Simulation summary

[HSE06 ΔSCF on r²SCAN+rVV10 geometries] hydroxylated monoclinic HfO2(-111), with 2.3 terminal OH and 2.3 bridging OH per nm², C atom (in C2CoNO3; bonded to O and Co; one of 2 alike) of the adsorbed product of the step Co(CO)3(NO) → Co(CO)2(NO)* + CO, coverage 0.76 per nm² (remark: its lab check passed, but had no case like this; the product may have lower forms; less sure, as electrons probably drifted into a level that the hole pulls down): core-level C 1s binding energy (from the vacuum level of the adsorbate-free surface, calibrated to one measured line) = 292.55 eV
[PBEsol ΔSCF on r²SCAN+rVV10 geometries] clean β-Si₃N₄(0001) slab, C atom (bonded to 2 H, N and C; one of 6 alike) of intact adsorbed Ta(NtBu)(NEt2)3, coverage 0.67 × 10¹⁴ cm⁻² (remark: its lab check passed, but had no case like this; the surface is metastable, as it has a lower form): core-level C 1s binding energy (from the vacuum level of the adsorbate-free surface, calibrated to one measured line) = 291.68 eV
[r²SCAN ΔSCF on r²SCAN+rVV10 geometries] pristine Mo(110), C atom (bonded to 2 H, N and C) of intact adsorbed (3-aminopropyl)triethoxysilane, coverage 0.65 × 10¹⁴ cm⁻² (remark: its lab check passed, but had no case like this): core-level C 1s binding energy (from the Fermi level, calibrated to one measured line) = 286.27 eV
[RPBE ΔSCF on r²SCAN+rVV10 geometries] pristine Cu(111), C atom (bonded to 3 H and C; one of 6 alike) of intact adsorbed SiH2(NHtBu)2, coverage 0.67 × 10¹⁴ cm⁻² (remark: its lab check passed, but had no case like this; the hole is probably overscreened in this small cell; a charge-transfer final state, so the main line may lie higher): core-level C 1s binding energy (from the Fermi level, calibrated to one measured line) = 285.48 eV
[PBEsol ΔSCF on r²SCAN+rVV10 geometries] a-InGaZnO₄ functionalized with OH at 6.9 groups/nm², C atom (bonded to 2 H, N and C) of intact adsorbed (3-dimethylaminopropyl)dimethylindium, coverage 0.86 × 10¹⁴ cm⁻² (remark: its lab check passed, but had no case like this; one small patch, and a learned potential made the glass; the surface is metastable, as it has a lower form; partly dissociated, with a bond stretched by over 18%; a bond of the surface opens): core-level C 1s binding energy (from the vacuum level of the adsorbate-free surface, calibrated to one measured line) = 290.29 eV
[r²SCAN ΔSCF on r²SCAN+rVV10 geometries] uncovered, distorted (100) face of TaN in its cubic phase, C atom (bonded to 2 O and C, and to N of the surface) of intact adsorbed EtCOOH, coverage 0.65 × 10¹⁴ cm⁻² (remark: its lab check passed, but had no case like this; the thin slab distorts; the surface is metastable, as it has a lower form; the slab is probably too thin, so it may be 0.4 eV off; at best metastable, as a reacted form is lower): core-level C 1s binding energy (from the Fermi level, calibrated to one measured line) = 288.94 eV
[PBEsol ΔSCF on r²SCAN+rVV10 geometries] α-cristobalite SiO2(101) with 4.9 Si-CH3 per nm², C atom (in CHF2; bonded to H and 2 F, and to C of the surface) of reacted CF2 (turned into CHF2 (with H from the slab, on C)), coverage 0.61 per nm² (remark: its lab check passed, but had no case like this; other products may be lower): core-level C 1s binding energy (from the vacuum level of the adsorbate-free surface, calibrated to one measured line) = 294.44 eV
[PBEsol ΔSCF on r²SCAN+rVV10 geometries] clean GaN(101̄0) slab, C atom (bonded to O and Mo; one of 5 alike) of intact adsorbed Mo(CO)6, coverage 1.01 × 10¹⁴ cm⁻² (remark: its lab check passed, but had no case like this; less sure, as electrons probably drifted into a level that the hole pulls down): core-level C 1s binding energy (from the vacuum level of the adsorbate-free surface, calibrated to one measured line) = 291.99 eV
[r²SCAN ΔSCF on r²SCAN+rVV10 geometries] bare Si0.5Ge0.5(100), with buckled dimers (p(2×2)), C atom (bonded to H and 2 C, and to Ge of the surface) of intact adsorbed RuCp2, coverage 0.82 per nm² (remark: its lab check passed, but had no case like this; one random arrangement of the alloy; partly dissociated, with a bond stretched by over 18%): core-level C 1s binding energy (from the vacuum level of the adsorbate-free surface, calibrated to one measured line) = 289.24 eV
[RPBE ΔSCF on r²SCAN+rVV10 geometries] pristine Ir(111), C atom (bonded to 3 H and C; one of 4 alike) of intact adsorbed Hf(NEtMe)4, coverage 0.63 × 10¹⁴ cm⁻² (remark: its lab check passed, but had no case like this; the hole is probably overscreened in this small cell; a charge-transfer final state, so the main line may lie higher): core-level C 1s binding energy (from the Fermi level, calibrated to one measured line) = 285.15 eV
[PBEsol ΔSCF on r²SCAN+rVV10 geometries] bare hexagonal La2O3(0001), C atom (bonded to O and Mo; one of 4 alike) of intact adsorbed Mo(CO)6, coverage 0.83 per nm² (remark: its lab check passed, but had no case like this; a bond of the surface opens; a little less sure, as it converged slowly): core-level C 1s binding energy (from the vacuum level of the adsorbate-free surface, calibrated to one measured line) = 291.06 eV
[PBEsol ΔSCF on r²SCAN+rVV10 geometries] hydroxylated anatase TiO₂ (001) facet with 4.7 singly coordinated OH groups per nm², C atom (bonded to 2 H, O and C) of intact adsorbed BuOH, coverage 0.78 × 10¹⁴ cm⁻² (remark: the real surface's full reconstruction is left out): core-level C 1s binding energy (from the vacuum level of the adsorbate-free surface, calibrated to one measured line) = 292.01 eV
[PBEsol ΔSCF on r²SCAN+rVV10 geometries] hydroxylated bixbyite Y2O3(111), with 3.1 bridging OH per nm², C atom (in C2H5S; bonded to 3 H and C) of reacted EtSH (split into C2H5S (on Y) and H (on O)), coverage 0.52 per nm² (remark: its lab check passed, but had no case like this; other products may be lower): core-level C 1s binding energy (from the vacuum level of the adsorbate-free surface, calibrated to one measured line) = 289.11 eV
[r²SCAN ΔSCF on r²SCAN+rVV10 geometries] pristine W(110), C atom (bonded to H, N and 2 C; one of 2 alike) of intact adsorbed SiH3(NiPr2), coverage 0.88 × 10¹⁴ cm⁻² (remark: its lab check passed, but had no case like this; partly dissociated, with a bond stretched by over 18%; at best metastable, as a reacted form is lower; the hole is probably overscreened in this small cell; a charge-transfer final state, so the main line may lie higher): core-level C 1s binding energy (from the Fermi level, calibrated to one measured line) = 285.76 eV
[PBEsol ΔSCF on r²SCAN+rVV10 geometries] hydroxylated (1̄11) surface of monoclinic ZrO₂ with 4.5 bridging OH groups per nm², C atom (bonded to 2 H, C and S) of intact adsorbed BuSH, coverage 0.75 × 10¹⁴ cm⁻² (remark: its lab check passed, but had no case like this; at best metastable, as a reacted form is lower; a bond of the surface opens): core-level C 1s binding energy (from the vacuum level of the adsorbate-free surface, calibrated to one measured line) = 290.10 eV
[PBEsol ΔSCF on r²SCAN+rVV10 geometries] α-Al₂O₃ with a hydroxylated (11̄02) facet carrying terminal OH at 4.1 nm⁻² and bridged OH at 4.1 nm⁻², C atom (bonded to H and 2 C; 3.2 Å above the adsorbate-free surface's top heavy atom) of intact adsorbed pyridine, coverage 0.82 × 10¹⁴ cm⁻²: core-level C 1s binding energy (from the vacuum level of the adsorbate-free surface, calibrated to one measured line) = 290.57 eV
[r²SCAN ΔSCF on r²SCAN+rVV10 geometries] clean AlN(101̄0) slab, C atom (bonded to 3 C and Ru; one of 2 alike) of intact adsorbed Ru(EtCp)2, coverage 0.59 × 10¹⁴ cm⁻² (remark: its lab check passed, but had no case like this; partly dissociated, with a bond stretched by over 18%): core-level C 1s binding energy (from the vacuum level of the adsorbate-free surface, calibrated to one measured line) = 289.55 eV
[RPBE ΔSCF on r²SCAN+rVV10 geometries] pristine Ti(0001), C atom (in CO; bonded to O, and to 3 Ti of the surface) of reacted Mo(CO)6 (split into C4MoO4 (on Ti), C (on Ti), O (on Ti) and CO (on Ti)), coverage 0.84 × 10¹⁴ cm⁻² (remark: its lab check passed, but had no case like this; other products may be lower): core-level C 1s binding energy (from the Fermi level, calibrated to one measured line) = 283.70 eV
[r²SCAN ΔSCF on r²SCAN+rVV10 geometries] Si(100)-(2×1), with one F on each dimer atom, C atom (in C6H16NSi; bonded to 3 H and C; one of 4 alike) of reacted SiH3(NiPr2) (split into C6H16FNSi (with F from the slab, with no bond to the surface) and H (on Si)), coverage 0.85 per nm² (remark: its lab check passed, but had no case like this; other products may be lower): core-level C 1s binding energy (from the vacuum level of the adsorbate-free surface, calibrated to one measured line) = 290.09 eV
[r²SCAN ΔSCF on r²SCAN+rVV10 geometries] (OH + H)/Ge(100)-(2×1) (one pair per dimer, all OH on one side of the row), C atom (in C9H17N2Zr; bonded to 3 H and N; one of 4 alike) of the adsorbed product of the step O-H* + ZrCp(NMe2)3 → O-Zr(C5H5)(NMe2)2* + HNMe2, coverage 0.78 × 10¹⁴ cm⁻² (remark: its lab check passed, but had no case like this; the product may have lower forms): core-level C 1s binding energy (from the vacuum level of the adsorbate-free surface, calibrated to one measured line) = 289.89 eV
[PBEsol ΔSCF on r²SCAN+rVV10 geometries] clean MgO(100) slab, C atom (bonded to O and Co; one of 2 alike) of intact adsorbed CoCp(CO)2, coverage 0.71 × 10¹⁴ cm⁻² (remark: its lab check passed, but had no case like this; less sure, as electrons probably drifted into a level that the hole pulls down): core-level C 1s binding energy (from the vacuum level of the adsorbate-free surface, calibrated to one measured line) = 292.47 eV
[RPBE ΔSCF on r²SCAN+rVV10 geometries] pristine Ta(110), C atom (in C8H13Pt; bonded to H, 2 C and Pt, and to Ta of the surface) of reacted Pt(MeCp)Me3 (split into C8H13Pt (on Ta) and CH3 (on Ta)), coverage 0.81 × 10¹⁴ cm⁻² (remark: its lab check passed, but had no case like this; other products may be lower): core-level C 1s binding energy (from the Fermi level, calibrated to one measured line) = 284.36 eV
[RPBE ΔSCF on r²SCAN+rVV10 geometries] fully NH-covered TiN(111), with NH on the N sites that continue the bulk lattice, C atom (in C4H10AlO; bonded to 3 H and Al) of the adsorbed product of the step N-H* + AlMe2(OiPr) → N-AlMe(OiPr)* + CH4, coverage 1.08 × 10¹⁴ cm⁻² (remark: its lab check passed, but had no case like this; an idealized termination; the product may have lower forms; the hole is probably overscreened in this small cell): core-level C 1s binding energy (from the Fermi level, calibrated to one measured line) = 284.19 eV
[PBEsol ΔSCF on r²SCAN+rVV10 geometries] bare 4H-SiC(11-20), surface C atom (bonded to H and 3 Si; level with the adsorbate-free surface's top heavy atom) beside reacted EtOH (split into C2H5O (on Si) and H (on C)), coverage 0.93 per nm² (remark: other products may be lower): core-level C 1s binding energy (from the vacuum level of the adsorbate-free surface, calibrated to one measured line) = 288.96 eV, core-level C 1s binding-energy shift (relative to the substrate's own line) = 0.86 eV